Q: What does HSE give for wurtzite-structure AlN alloyed with B at 25% cation-site occupancy, B atoms filling entire columns along c (stress-free, Al36B12N48 cell)?
A: The piezoelectrically stiffened longitudinal sound velocity along the c axis is 11.07 km s⁻¹.

Q: What does r2SCAN+rVV10 give for acetylacetone (enol) adsorbed on bare β-Mo2N(001) (coverage 0.69 per nm², intact) (remark: the surface is metastable, as it has a lower form)?
A: The net Bader charge of the adsorbate is -1.18 e and the work function shift upon adsorption is -0.08 eV.

Task: estimate the transition-state theory with Eckart tunneling on CCSD(T)//ωB97X-D3(BJ) result for the homogeneous gas reaction in which MoBr4 oxidatively adds H2 to afford MoH2Br4 (remark: the same calculation in ωB97M-V missed its lab check on rates; part of the path wasn't followed, so the barrier may be higher; needs a change of spin, so may be far slower; may be far slower at low pressure; a path in another spin may be far faster; its basis overbinds saddles with such heavy atoms, so the barrier is probably too low).
Answer: base-10 logarithm of the bimolecular rate constant in cm³ molecule⁻¹ s⁻¹ for the singlet path at 100 °C in the high-pressure limit -35.3, base-10 logarithm of the bimolecular rate constant in cm³ molecule⁻¹ s⁻¹ for the singlet path at 200 °C in the high-pressure limit -30.3, base-10 logarithm of the bimolecular rate constant in cm³ molecule⁻¹ s⁻¹ for the singlet path at 300 °C in the high-pressure limit -27.1 and base-10 logarithm of the bimolecular rate constant in cm³ molecule⁻¹ s⁻¹ for the singlet path at 400 °C in the high-pressure limit -24.8

Task: estimate the r2SCAN+rVV10 result for a free-standing (110) film of 6 cation layers cut from tetragonal (P42/nmc) ZrO2 (indexed on a 3.6 × 3.6 × 5.2 Å cell, with 2 × (O added as a peroxide) on each face per 26 Å² cell) (remark: not checked against measurements).
Answer: surface energy (mean of both faces, relative to the crystal and free O2 at 0 K) 1.95 J/m2, E − E_ref (ref.: bulk monoclinic P21/c with isolated O2 at 0 K) 596.4 meV per cation, bulk energy of the parent phase with respect to monoclinic P21/c bulk 60.9 meV per cation, energy change on O2 uptake by the bare film to form peroxide, per oxygen atom added (negative if favored) -0.158 eV, abs. face-to-face vacuum-level offset 0.01 eV and ionisation energy change ΔIE from the bare film (bulk band-edge reference, two-face average) 0.34 eV